Computed values

Compound & Symmetry & System & Functional & Remark & Result & experiment \\
\hline
Cs2Sr2PAs & P4mm & - & DFT-PBEsol & - & calculated largest gap near EF 1.127 eV; calculated energy gap between occupied and unoccupied states 1.127 eV & - \\
orthorhombic SnHfO4 & #47 & substitutional bismuth impurity at the hafnium site (site 2 of 2), site fraction 1/4 & hybrid DFT (HSE06) & doubtful: the run may have ended in a false, metastable or unconverged electronic or spin state & calculated largest gap near EF 1.487 eV; total spin magnetic moment of the cell 0.000 Bohr magnetons; largest local magnetic moment (spin contribution) 0.000 Bohr magnetons & - \\
hexagonal SiO2 & #182 & - & DD-r2SCANH & - & calculated largest gap near EF 10.32 eV; calculated energy gap between occupied and unoccupied states 10.32 eV & SiO2 (quartz, P3121): band gap = 9.0 eV (approximate) \\
Bi2Sb2S3Te3 & - & neutral Te vacancy (6-fold site) in a sheet, 20-atom cell & SCAN+rVV10 & - & calculated largest gap near EF 0.511 eV; calculated energy gap between occupied and unoccupied states 0.082 eV & - \\
Ca2SnO4 & Imma & - & TPSSh & - & calculated largest gap near EF 3.315 eV; calculated energy gap between occupied and unoccupied states 3.315 eV & Ca2SnO4 (Pbam): band gap = 5.05 eV \\
monoclinic WSnO5 & #5 & - & DFT (r2SCAN) & - & calculated largest gap near EF 2.696 eV; calculated energy gap between occupied and unoccupied states 2.696 eV & - \\
orthorhombic AgNa2P & #63 & substitutional calcium impurity at the sodium site, site fraction 1/16 & hybrid DFT (HSE06) & - & calculated largest gap near EF 1.237 eV; calculated energy gap between occupied and unoccupied states 0.000 eV & - \\
cubic CsB3H3 & #225 & - & RS-DDH & - & calculated largest gap near EF 6.627 eV; calculated energy gap between occupied and unoccupied states 6.627 eV & - \\